Computed values

| Compound | Symmetry | Functional | Remark | Formation energy from the elements [eV/atom] |
|---|---|---|---|---|
| Li2In2SeS3 | C2 | r²SCAN+D4 | doubtful: it includes the strain energy of another functional's geometry | -1.15 |
| NaBa4B3N6 | Im-3m | r2SCAN | - | -1.22 |
| Fr2Na3I3Cl2 | Cm | HSE06 | - | -1.69 |
| InAl4P3Bi2 | R3m | PET-OMAD-S (machine-learned potential) | - | -0.15 |
| WTiSiGe | Pmm2 | PBEsol | - | -0.29 |
| Cs2MnCl4Br2 | I4/mmm | BLYP | - | -1.72 |
| Rb4AuBr2Cl | P2/m | r2SCAN | - | -1.66 |
| Be3ZnCd2S4Se2 | P1 | PBEsol | - | -0.82 |
| LiCuC2 | P4/mmm | r2SCAN | - | 0.22 |
| Ti3W2Zn | Cmmm | PBEsol | - | -0.06 |
| KB2NbO6 | R-3 | r²SCAN+D3(BJ)-ATM | - | -2.70 |
| ZnSnF6 | Fm-3m | PBEsol | - | -2.41 |
| 1T-Gd2CCl2 | - | rVV10 | - | -1.65 |
| Pb2CuAuO4 | P4/mmm | mBEEF | - | -0.71 |
| Li2SnI6 | R-3 | PET-OMAD-S+D3(BJ) (machine-learned potential) | - | -1.09 |
| half-Heusler TaIrSn | - | HSE06 | - | -0.73 |